Computed values

When Ca migration along the Σ5 (310)[001] symmetric tilt grain boundary in fcc Rh is calculated with PBEsol (remark: the same calculation in r2SCAN missed its lab check), the migration barrier of the pair of substitutional Ca and a vacancy on Rh sites (along [001]) is 2.54 eV, the migration barrier of the pair of substitutional Ca and a vacancy on Rh sites (along [1-30]) is 2.79 eV, the migration barrier of the Ca interstitial or interstitialcy (along [001]) is 2.08 eV and the migration barrier of the Ca interstitial or interstitialcy (along [1-30]) is 2.45 eV.